formula & symmetry & system & theory & remark & result \\
\hline
zinc-blende ZnS(110), with one H2S for each top Zn, a third of them split into SH and H & - & band of the S-H stretch of SH2 bonded to Zn (the 5th highest in wavenumber of 6 such; one mode per cell), 1.2 nm² cell & DFT-PBEsol & - & harmonic wavenumber 2075 cm-1 \\
(0001) surface of β-Si$_3$N$_4$ with NH$_2$ and NH coverages of 6.0 and 6.0 nm⁻² & - & surface N atom (bonded to H and Si, and to Si of the adsorbate; accepting an H bond from N, donating an H bond to N; level with the adsorbate-free surface's top heavy atom) beside the adsorbed product of the step N-H* + SiMe3Cl → N-SiMe3* + HCl, surface concentration Γ = 0.67 nm⁻² & r²SCAN on r²SCAN+rVV10 geometries & the product may have lower forms & Bader charge of N (ground state) -2.04 e; Bader charge of N (with the core hole, counting its charge) -1.60 e \\
electron-impact cracking of COF$_2$ gas to CF$_2$⁺ + O + 2e⁻ & - & - & PBE0-D3(BJ)//ωB97X-D3(BJ) & not checked against measurements & thermochemical threshold energy at 0 K 18.03 eV \\
thermal atomic layer deposition of IrSi from sequential IrCl3 and SiH2I2 pulses on the silicon-terminated IrSi(011) surface (lattice parameters b < a < c) & - & doses: 10 Pa for 2 s then 100 Pa for 10 s, with 5 s purges & a mean-field microkinetic model on optB88-vdW//rev-vdW-DF2 (worse than guessing on published processes) & this model missed its lab check; growth from the precursor alone may be false; some by-products' volatility is assumed; saturation is unsure, as dense layers rebuild the surface; unlimited, CVD-like growth from an endless supply of gas, off the film's composition; the amount may depend on the film's assumed reach & net Ir growth per cycle (300 °C) 92 atoms/nm²; net Si growth per cycle (300 °C) 150 atoms/nm² \\
hydroxyl-terminated α-Al$_2$O$_3$(0001) at a bridging OH coverage of 15.3 nm⁻² & - & C atom (in C8H8O2Ru; bonded to H, 2 C and Ru; C-C 1.43 to 1.52 Å, C-Ru 2.25 Å; one of 2 alike) of the adsorbed product of the step Ru(chd)(CO)3 → Ru(chd)(CO)2* + CO (chd = 1,3-cyclohexadiene), surface concentration Γ = 0.73 nm⁻² & r²SCAN ΔSCF on r²SCAN+rVV10 geometries & not checked against measurements; the product may have lower forms & core-level C 1s binding-energy shift (relative to C bonded to H, 2 C and Ru in gaseous Ru(chd)(CO)3, 1.43, 1.51 and 2.22 Å from its heavy neighbours) -1.62 eV; initial-state part of the C 1s shift (relative to C bonded to H, 2 C and Ru in gaseous Ru(chd)(CO)3, 1.43, 1.51 and 2.22 Å from its heavy neighbours) -0.79 eV; final-state (screening) part of the C 1s shift (relative to C bonded to H, 2 C and Ru in gaseous Ru(chd)(CO)3, 1.43, 1.51 and 2.22 Å from its heavy neighbours) -0.83 eV \\
Rh(EtCp)(cod) adsorbed on Rh(111) & - & cod: 1,5-cyclooctadiene & rev-vdW-DF2 & this method missed its lab check & adsorption energy (negative if bound) -1.56 eV; formation energy (against Rh(s), CH4(g) and H2(g)) 13.44 eV \\
the aqueous reaction H2O2 + GeHF(SiH3)2 → H2O + GeHF(SiH3)(OSiH3) & - & undissociated molecules at 1 mol/L in pure water, no explicit solvent & ωB97M-V/C-PCM//B3LYP-D4 & checked against only a few measurements & Gibbs energy of reaction at 25 °C -442.8 kJ/mol \\
h-BN & P6$_3$/mmc & Y-on-B substitution, chemical potentials referenced to the elemental phases & DFT-HSE06 & a hybrid suits this metal reservoir poorly; not checked against measurements & formation energy with Fermi level in mid gap 3.67 eV; most stable charge with Fermi level in mid gap 0.00 e; formation energy with Fermi level at valence band top (charge +1) 3.03 eV; formation energy with Fermi level at valence band top (charge 0) 3.67 eV; formation energy with Fermi level at valence band top (charge -1) 8.73 eV \\
gas-phase reaction BCl2(StBu) → BCl2 + StBu & - & - & ωB97M-V//PBE0-D3(BJ) & not checked against measurements & bond dissociation enthalpy at 298 K 433.7 kJ/mol; Gibbs energy of reaction at 298 K and 1 bar 378 kJ/mol; Gibbs energy of reaction at 500 K and 1 bar 339 kJ/mol; Gibbs energy of reaction at 700 K and 1 bar 301 kJ/mol \\
CpH adsorbed on N/Ti-terminated TiN(100) & - & - & rev-vdW-DF2 & this method missed its lab check & adsorption energy (negative if bound) -0.69 eV; formation energy (against CH4(g) and H2(g)) 5.31 eV \\
N on O's site in amorphous Ga-Zn oxide (Ga:Zn = 5:1) & - & at an O site originally bonded to Ga at 1.84 Å, Ga at 1.86 Å, Zn at 2.03 Å & DD-PBE0 & a learned potential made the glass; not checked against measurements, and a related check on crystals missed; a single hole may be bound too weakly; one site in one model & effective correlation energy U 0.22 eV \\
formation of Ru(acac)* and acac* from Ru(acac)2* on Ru(10$\bar{1}$1) & - & acac: acetylacetonate & harmonic transition-state theory on optB88-vdW//rev-vdW-DF2 & the same calculation in rev-vdW-DF2 missed its lab check on barriers; close to its periodic image, so may depend on the cell's size; no saddle, and the path may rise further & log10 of the backward rate constant in s⁻¹ (300 °C, per site at unit coverages) -0.1 \\
O atom loss from gaseous LaO(OH) to form La(OH) & - & - & ωB97M-V//ωB97X-D3(BJ) & not checked against measurements & bond dissociation energy at 0 K 7.12 eV \\
free-standing Hf$_{0.5}$Zr$_{0.5}$O$_2$ slab (parent phase: tetragonal P42/nmc, orientation: (001), cation layers: 6) & - & orientation given for a 3.6 Å × 3.6 Å × 5.2 Å cell, alternating hafnium and zirconium planes, biaxial strain ε = -1.5%, bare surfaces & r²SCAN+rVV10 & not checked against measurements & mean bond length in cation layer 1 (counted from the surface, mean of both faces) 2.038 Å; mean bond length in cation layer 2 (counted from the surface, mean of both faces) 2.098 Å; mean bond length in cation layer 3 (counted from the surface, mean of both faces) 2.117 Å \\
gas-phase dissociation 4-CF3C6H4NH2⁺ → C6H6N⁺ (SMILES Nc1cc[c]cc1) + CF3 & - & parent molecule: 4-(trifluoromethyl)aniline & ωB97M-V//ωB97X-D3(BJ) & not checked against measurements & dissociation energy at 0 K 4.45 eV \\
Pd2Si & P-62m & 0.2 at.% excess Pd & RPBE + dilute-defect thermodynamics & the same calculation in r2SCAN missed its lab check on diffusion in compounds; may not be converged with the cell's size; the crystal distorts easily, so it may depend on the cell & effective activation energy at 300 °C of diffusion by the Pd antisite-vacancy pair, formation plus migration (along c) 0.58 eV \\